Calculated properties

one-shot HSE06 on r2SCAN+rVV10 orbitals and geometries gives a free-standing HfO2 slab (parent phase: monoclinic P21/c, orientation: (111), cation layers: 6) (unpassivated, 1 Ti on Hf sites per 49 Å² surface cell, dopants in the subsurface cation layer) (remark: not checked against measurements) a ΔE_sol (host + rutile TiO2 → doped host + monoclinic HfO2) of 0.210 eV per Ti.